Crystal & Space group & Case & Functional & Remark & Strain normal to the (001) plane [%] \\
\hline
zirconium monotelluride & P4/nmm & under biaxial strain of -2.4% in the (001) plane & r²SCAN+D3(BJ) & - & 1.849 \\
NbPd$_{4}$ intermetallic & I4/m & under biaxial strain of -0.5% in the (001) plane & DFT-r2SCAN & - & 0.673 \\
La2TiNbGe2 & P-4m2 & +1% biaxial strain in the (001) plane & DFT-r2SCAN & - & -1.076 \\
stannite Cu2ZnGeS4 & I-42m & -1.5% biaxial strain in the (001) plane & DFT-HSE06 & - & 1.759 \\
scandium niobate & Cmc2$_{1}$ & under biaxial strain of +0.8% in the (001) plane & DFT-HSE06 & - & -0.384 \\
In$_{5}$PAs$_{4}$ & I-4m2 & under biaxial strain of +1.2% in the (001) plane & DFT-r2SCAN & - & -1.325 \\
ThCr2Si2-type SrCo2Si2 & I4/mmm & -1% biaxial strain in the (001) plane & DFT-r2SCAN & - & 1.472 \\
hafnium copper silicide (HfCuSi$_{2}$) & P4/nmm & under biaxial strain of +2.4% in the (001) plane & DFT-r2SCAN & - & -2.345 \\
H$_{2}$CdO$_{2}$ & Cm & under biaxial strain of +3% in the (001) plane & DFT-r2SCAN & - & -3.881 \\
Zn2Cu & P4/nmm & -2.4% biaxial strain in the (001) plane & DFT-r2SCAN & - & 5.019 \\
chalcopyrite CuBSe2 & I-42d & +1% biaxial strain in the (001) plane & DFT-r2SCAN & - & -1.078 \\
zirconium germanate & I4$_{1}$/amd & under biaxial strain of +1% in the (001) plane & DFT-r2SCAN & - & -0.637 \\
TiGeO4 & I-4m2 & +2.4% biaxial strain in the (001) plane & DFT-PBEsol & - & -2.588 \\
PdCo$_{8}$ intermetallic & I4/mmm & under biaxial strain of +2% in the (001) plane & DFT-r2SCAN & - & -2.524 \\
CeSnO4 & P4/mmm & -1.5% biaxial strain in the (001) plane & DFT-HSE06 & - & 0.693 \\
K2TeBr4I2 & I4/m & +3% biaxial strain in the (001) plane & DFT-r2SCAN & - & -2.526 \\
scandium gallium nitride (Sc$_{2}$GaN$_{3}$) & I4/mmm & under biaxial strain of -1% in the (001) plane & DFT-HSE06 & - & 0.792 \\
Ge13C & I-4m2 & +1% biaxial strain in the (001) plane & DFT-r2SCAN & - & -0.693 \\
Ti$_{2}$Rh intermetallic & I4/mmm & under biaxial strain of -3.6% in the (001) plane & DFT-r2SCAN & - & 4.171 \\
zirconium titanium platinum silicide (ZrTiPt$_{2}$Si$_{2}$) & P-4m2 & under biaxial strain of -1.5% in the (001) plane & DFT-r2SCAN & - & 1.712 \\
FrRb2TaO4 & I-42m & +2% biaxial strain in the (001) plane & DFT-r2SCAN & - & -2.219 \\
tantalum niobium selenide (TaNb$_{3}$Se$_{2}$) & P4mm & under biaxial strain of -3% in the (001) plane & r²SCAN+D3(BJ) & - & 2.967 \\
beryllium zinc mercury sulfide (Be$_{2}$ZnHgS$_{4}$) & P-42m & under biaxial strain of +0.5% in the (001) plane & DFT-r2SCAN & - & -0.523 \\
SnSiGe2 & P-4m2 & -2.25% biaxial strain in the (001) plane & DFT-r2SCAN & - & 1.692 \\
Li2CdSnS4 & I-42m & +1.5% biaxial strain in the (001) plane & DFT-r2SCAN & - & -2.103 \\
TiCo$_{2}$Pt intermetallic & P4/mmm & under biaxial strain of -1.5% in the (001) plane & DFT-r2SCAN & doubtful & 1.624 \\
AlBN$_{2}$ & P-4m2 & under biaxial strain of -1% in the (001) plane & DFT-r2SCAN & - & 0.614 \\
Si$_{5}$C$_{3}$Ge$_{2}$ & I-4m2 & under biaxial strain of -0.8% in the (001) plane & DFT-PBEsol & - & 0.764 \\
Li$_{2}$ClI & I-42d & under biaxial strain of -3% in the (001) plane & DFT-r2SCAN & - & 3.704 \\
AgBS$_{2}$ & I-42d & under biaxial strain of -1% in the (001) plane & DFT-r2SCAN & - & 1.491 \\
TaTiNb4Si4 & P4/m & -0.5% biaxial strain in the (001) plane & DFT-r2SCAN & - & 0.386 \\
WZnAl2 & I-4m2 & -2% biaxial strain in the (001) plane & DFT-r2SCAN & - & 0.935 \\